When La2MnAlO6 [P4/mmm] is calculated with r²SCAN, the ΔH_f is -3.26 eV per atom.